First-principles data

crystal; case; functional; remark; enthalpy at 298 K with respect to the infinitely separated reactants [kJ/mol]
the product complex of the gas-phase protolysis Ru(EtCp)2 + HI → Ru(EtCp)I + EtCpH; "singlet; EtCpH: 1-ethylcyclopentadiene"; PW6B95-D3(BJ)//ωB97X-D3(BJ); not checked against measurements; 4.2